Computed values

When rhombohedral InAlO3 in R3m is calculated with SevenNet-0+D3(BJ) (machine-learned potential) (remark: without LO-TO splitting), the maximum zone-center phonon frequency (no LO-TO splitting) is 657 cm^-1.
When wurtzite CdSe (+0.75% strain applied along the [11-20] axis) is calculated with GGA-PBEsol (remark: without LO-TO splitting), the maximum zone-center phonon frequency (no LO-TO splitting) is 184 cm^-1.